low-density a-InGaZnO4 model with ρ = 5.24 g·cm⁻³, O atom (neighbours Ga at 1.80 Å (which has 3 O), Zn at 1.93 Å (4 O), Zn at 1.95 Å (4 O); 2.88 Å from the defect) at an O vacancy holding two H (charge 0; as two H on metals; the missing O was bonded to 2 Ga and 1 Zn; nearest metals Ga at 1.7 Å, Ga at 1.9 Å, Zn at 3.4 Å, In at 3.9 Å and Ga at 4.1 Å) / HSE06 ΔSCF on r2SCAN geometries (remark: not checked against measurements; a learned potential made the glass) / core-level O 1s binding-energy shift (relative to its element's mean in the defect-free film): -0.35 eV
amorphous phase of In-Ga-Zn-O with 1:1:4 cation stoichiometry, O atom (neighbours Zn at 1.89 Å (which has 3 O), Zn at 2.05 Å (5 O), Zn at 2.06 Å (4 O), Zn at 2.15 Å (4 O); 2.86 Å from the defect) at an O vacancy (charge 0; the missing O was bonded to 4 Zn; nearest metals Zn at 1.7 Å, Zn at 1.8 Å, Zn at 2.0 Å, Zn at 2.1 Å and Zn at 2.8 Å) / LAK ΔSCF on r2SCAN geometries (remark: not checked against measurements; a learned potential made the glass) / core-level O 1s binding-energy shift (relative to its element's mean in the defect-free film): 0.14 eV
α-quartz SiO2, tin-for-silicon substitution (Sn_{Si}), charge 0, atom: O with 1 Si at 1.61 Å and 1 Sn at 1.91 Å, 1.9 Å from the defect / PBEsol ΔSCF on r2SCAN geometries (remark: such values missed their lab check) / core-level O 1s binding-energy shift (relative to the perfect crystal): -0.52 eV
SiO2-capped Si0.75Ge0.25(110) pseudomorphically strained to silicon, O atom (bonded to 2 Si at 1.61 to 1.71 Å with an angle of 130°; 2.7 Å from the defect's centre; 1.4 Å into the amorphous SiO2 from the interface) at interstitial H (charge -1; at the interface) in a stack / r2SCAN ΔSCF on HSE06 geometries (remark: atoms' shifts narrowly missed their lab check; one small model of the interface) / core-level O 1s binding-energy shift (relative to the mean line inside the amorphous SiO2 without the defect): -1.79 eV